Q: What does DFT (r2SCAN) give for Cr2V3O12 [Pbcn]?
A: The average volume per atom is 14.3 Å^3/atom.

Task: estimate the DFT (r2SCAN) result for YZrPb [P4/nmm].
Answer: average volume per atom 26.9 Å^3/atom

Task: estimate the r²SCAN+U result for ScGa3O6 [R3].
Answer: average volume per atom 10.1 Å^3/atom

Task: estimate the DFT (r2SCAN) result for MoAl2 [I4/mmm].
Answer: average volume per atom 15.2 Å^3/atom